Within rVV10, the neutral Ta self-interstitial (Ta_i) in WNb2TaSe8 (space group Pmm2, orthorhombic) (24-atom supercell, referenced to the pure elements) is found to have an energy of formation of 0.12 eV.